wurtzite gallium mononitride in P6_3mc, Ga-site Ca, charge +1, spin 1, about Cs symmetry, nucleus: N with 3 Ga at 1.96 to 1.98 Å and 1 Ca at 2.26 Å, with the most spin, mean of 2 alike / HSE06 / a_iso(¹⁴N): 13.4 MHz / axial part b of the ¹⁴N hyperfine interaction (A∥ = a_iso + 2b): 17.6 MHz / ¹⁴N quadrupole coupling constant e²qQ/h: 3.94 MHz / asymmetry parameter of the electric-field-gradient (EFG) tensor: 0.02 / Voronoi spin population of the atom: 0.746 electrons / s-projected spin magnetization within the atom's PAW sphere: 0.019 electrons
sinoite (disilicon dinitride oxide), Si-site Al neighboring Si-site Al, charge -1, spin 1/2, about C1 symmetry, nucleus: N with 1 Si at 1.73 Å and 2 Al at 1.87 to 1.88 Å, with the most spin / DD-PBE0 on HSE06 geometries / a_iso(¹⁴N): 24.1 MHz / axial part b of the ¹⁴N hyperfine interaction (A∥ = a_iso + 2b): 39.2 MHz / ¹⁴N quadrupole coupling constant e²qQ/h: 5.75 MHz / Voronoi spin population of the atom: 0.862 electrons
beta-Si3N4 in P63/m, Tc on Si's site, charge 0, spin 1/2, about Cs symmetry, nucleus: N with 2 Si at 1.70 to 1.71 Å and 1 Tc at 1.90 Å, 1.9 Å from the atom with the most spin, mean of 2 alike / DD-PBE0 on HSE06 geometries / a_iso(¹⁴N): 0.49 MHz / axial part b of the ¹⁴N hyperfine interaction (A∥ = a_iso + 2b): 5.14 MHz / ¹⁴N quadrupole coupling constant e²qQ/h: -1.52 MHz / Voronoi spin population of the atom: 0.091 electrons
h-boron nitride in P6_3/mmc, N-site C neighboring B-site Si, at the measured lattice, charge +1, spin 1/2, about Cs symmetry, nucleus: N with 3 B at 1.43 to 1.46 Å, 3.21 Å from the atom with the most spin, mean of 2 alike / r2SCAN on HSE06 geometries (remark: in a test radical the isotropic part was over 25% off the all-electron value) / a_iso(¹⁴N): 2.07 MHz / axial part b of the ¹⁴N hyperfine interaction (A∥ = a_iso + 2b): 1.02 MHz